Simulation summary

rhombohedral NaYS₂(101̄1)/orthorhombic YCuS₂(001) stack, coincidence cell 2; r²SCAN+rVV10; interfacial work of separation: 0.496 J m-2; shortest interatomic distance across the interface: 2.25 angstrom; interface dipole: -0.707 eV
Pm-3m NdHg(100) on Fm-3m Cu(100); r²SCAN+rVV10; interfacial work of separation: 2.63 J m-2; shortest interatomic distance across the interface: 2.68 angstrom; work function difference (NdHg minus Cu): -1.30 eV
cubic MgAg(100)/fcc Cu(100) stack, coincidence cell 4; r²SCAN+rVV10; interfacial work of separation: 2.43 J m-2; shortest interatomic distance across the interface: 2.48 angstrom; work function difference (MgAg minus Cu): -0.329 eV
orthorhombic LaYO₃(100)/tetragonal GeO₂(100) stack; r²SCAN+rVV10; interfacial work of separation: 1.59 J m-2; shortest interatomic distance across the interface: 1.82 angstrom; interface dipole: -2.86 eV
Rh(111) deposited on WO₃(010); r²SCAN+rVV10 (remark: this method failed a lab check: a work of adhesion's change between two substrates); interfacial work of separation: 0.800 J m-2; work of adhesion (capped at twice the metal surface energy): 0.801 J m-2; contact angle θ: 134 degrees
cubic CdSe(100)/cubic CdS(100) stack, coincidence cell 2; r²SCAN+rVV10; interfacial work of separation: 1.98 J m-2; shortest interatomic distance across the interface: 2.53 angstrom; interface dipole: -0.157 eV
P2/c ScTaO4(010) on P63mc ZnO(10-10); r²SCAN+rVV10; interfacial work of separation: 1.91 J m-2; shortest interatomic distance across the interface: 1.97 angstrom; interface dipole: -0.431 eV
monoclinic LaTaO₄(001)/sulvanite-type Cu₃VSe₄(110) stack, coincidence cell 2; r²SCAN+rVV10; interfacial work of separation: 0.960 J m-2; shortest interatomic distance across the interface: 1.87 angstrom; interface dipole: -0.877 eV
fcc Ni(111)/antifluorite Li₂O(111) stack; r²SCAN+rVV10 (remark: this method failed a lab check: work of separation); interfacial work of separation: 0.659 J m-2
I4/mmm Ca4P2O(001) on I4/mmm Rb2CaH4(001); r²SCAN+rVV10; interfacial work of separation: 0.815 J m-2; shortest interatomic distance across the interface: 2.43 angstrom; interface dipole: 1.42 eV
Fm-3m RbBr(100) on Pbca HfO2(001); r²SCAN+rVV10; interfacial work of separation: 0.521 J m-2; shortest interatomic distance across the interface: 2.78 angstrom; interface dipole: -2.23 eV
tetragonal Pd₄Se(110)/hexagonal MoN(101̄1) stack; r²SCAN+rVV10; interfacial work of separation: 3.13 J m-2; shortest interatomic distance across the interface: 2.08 angstrom; work function difference (Pd₄Se minus MoN): 0.825 eV
trigonal La₂O₃(0001)/cubic PbTiO₃(100) stack; r²SCAN+rVV10; interfacial work of separation: 1.31 J m-2; shortest interatomic distance across the interface: 1.87 angstrom; interface dipole: -0.293 eV
fcc Pd(111)/η′-Cu₆Sn₅(100) stack; r²SCAN+rVV10; interfacial work of separation: 3.22 J m-2; shortest interatomic distance across the interface: 2.50 angstrom; work function difference (Pd minus Cu₆Sn₅): 0.708 eV
orthorhombic GeS(100)/ε-GaSe(0001) stack; r²SCAN+rVV10; interfacial work of separation: 0.281 J m-2; shortest interatomic distance across the interface: 3.42 angstrom; interface dipole: 0.0748 eV
tetragonal PrOI(001)/cubic Ge(100) stack; r²SCAN+rVV10; interfacial work of separation: 0.332 J m-2; shortest interatomic distance across the interface: 3.79 angstrom; interface dipole: -0.0710 eV
TiO₂(101) (I4₁/amd)/tetragonal BaWO₄(101) stack; r²SCAN+rVV10; interfacial work of separation: 0.855 J m-2; shortest interatomic distance across the interface: 2.20 angstrom; interface dipole: 2.74 eV
cubic RbF(100)/defect chalcopyrite ZnIn₂Te₄(100) stack; r²SCAN+rVV10; interfacial work of separation: 0.124 J m-2; shortest interatomic distance across the interface: 2.90 angstrom; interface dipole: -0.506 eV
Fd-3m Ge(110) on Cm ScAl3N4(010) [wurtzite (11-20)]; r²SCAN+rVV10; interfacial work of separation: 1.47 J m-2; shortest interatomic distance across the interface: 1.92 angstrom; interface dipole: 1.68 eV
cubic BaO(100)/orthorhombic Sr₃Sn₂O₇(100) stack; r²SCAN+rVV10; interfacial work of separation: 1.48 J m-2; shortest interatomic distance across the interface: 2.53 angstrom; interface dipole: -0.314 eV
cubic NbN(100)/ε-ZnO₂H₂(001) stack; r²SCAN+rVV10 (remark: this method failed a lab check: work of separation); interfacial work of separation: 1.01 J m-2
monoclinic La₂Si₂O₇(011)/monoclinic LaTaO₄(100) stack; r²SCAN+rVV10; interfacial work of separation: 1.69 J m-2; shortest interatomic distance across the interface: 2.31 angstrom; interface dipole: -2.11 eV
P21/c La2SiO5(100) on Fd-3m Gd2Ti2O7(100), fit 2; r²SCAN+rVV10; interfacial work of separation: 1.39 J m-2; shortest interatomic distance across the interface: 1.82 angstrom; interface dipole: -0.622 eV
hexagonal TaB₂(101̄1)/orthorhombic PdSe₂(001) stack; r²SCAN+rVV10 (remark: this method failed a lab check: work of separation); interfacial work of separation: 0.947 J m-2